DFT results

compound; symmetry; system; functional; remark; result
MgTiAu4; P4/mmm; -; r²SCAN+SOC; -; D(E) averaged from about 0.2 eV below to about 0.2 eV above EF 0.550 states/eV per atom
Rh4Co; C2/m; (001) surface plane, film thickness 16.8 Å; DFT (PBEsol); -; "D(E) averaged from about 0.2 eV below to about 0.2 eV above EF 1.534 states/eV per atom; spin polarization ratio near the Fermi energy -8.92 %; maximum spin magnetic moment on a single atom 1.580 Bohr magnetons"
ScZr2In3; Cmmm; -; DFT (PBEsol); -; "D(E) averaged from about 0.2 eV below to about 0.2 eV above EF 0.779 states/eV per atom; G_Hill 48.35 GPa; E_VRH 123.7 GPa; Voigt-Reuss-Hill Poisson ratio ν_VRH 0.279; longitudinal sound velocity vl (polycrystalline) 4.606 km s⁻¹; transverse sound velocity vt of the polycrystalline aggregate 2.550 km s⁻¹"
CrAl; -; (110) film, approximately 11 Å thick; WC; doubtful; "D(E) averaged from about 0.2 eV below to about 0.2 eV above EF 0.801 states/eV per atom; spin polarization ratio near the Fermi energy 1.62 %; maximum spin magnetic moment on a single atom 2.236 Bohr magnetons"
YRh2Sn; P6_3/mmc; -; r²SCAN+D3(BJ); -; D(E) averaged from about 0.2 eV below to about 0.2 eV above EF 0.664 states/eV per atom
FeIr2Ni8; C2/m; (110) surface plane, film thickness 3.4 Å; DFT (PBEsol); -; "D(E) averaged from about 0.2 eV below to about 0.2 eV above EF 1.769 states/eV per atom; spin polarization ratio near the Fermi energy -34.80 %; maximum spin magnetic moment on a single atom 2.961 Bohr magnetons"
Mg3Pd; -; (11-20) film, ≈12 Å thick, Mg → Li substitution at the outermost Mg sites; r2SCAN meta-GGA; doubtful; D(E) averaged from about 0.2 eV below to about 0.2 eV above EF 0.404 states/eV per atom
Ru3GaAl2; Cmmm; (010) surface, 19.0 Å film; DFT-LDA; -; D(E) averaged from about 0.2 eV below to about 0.2 eV above EF 0.928 states/eV per atom
Sc3Pd2; P4/mmm; -; DFT (PBEsol); -; "D(E) averaged from about 0.2 eV below to about 0.2 eV above EF 1.038 states/eV per atom; G_Hill 40.24 GPa; E_VRH 105.7 GPa; elastic stiffness constant C11 157.1 GPa; elastic stiffness constant C12 71.83 GPa; elastic stiffness constant C13 71.84 GPa"
CaIn2Ir4Sn4; I-42m; (001) surface plane, film thickness 14.5 Å; DFT (PBEsol); -; D(E) averaged from about 0.2 eV below to about 0.2 eV above EF 0.444 states/eV per atom
V2Pd2C; R-3m; (10-11) surface plane, film thickness 4.9 Å; HSE06 hybrid DFT; -; D(E) averaged from about 0.2 eV below to about 0.2 eV above EF 0.518 states/eV per atom
Hf4ZrRh; P4/mmm; (110) surface plane, film thickness 4.5 Å; rMS-RPBEl; -; D(E) averaged from about 0.2 eV below to about 0.2 eV above EF 1.020 states/eV per atom
Bi5Se8; F-43m; (001) surface plane, film thickness 6.0 Å; DFT-LDA; -; D(E) averaged from about 0.2 eV below to about 0.2 eV above EF 0.417 states/eV per atom
IrCu; C2/m; (100) surface plane, film thickness 4.3 Å; DFT (PBEsol); -; D(E) averaged from about 0.2 eV below to about 0.2 eV above EF 1.576 states/eV per atom
LaGa3Al; I4mm; (100) surface plane, film thickness 9.0 Å; HSEsol; -; D(E) averaged from about 0.2 eV below to about 0.2 eV above EF 0.253 states/eV per atom
ScPd5Zn4; P4/mmm; -; DFT (PBEsol); -; D(E) averaged from about 0.2 eV below to about 0.2 eV above EF 0.327 states/eV per atom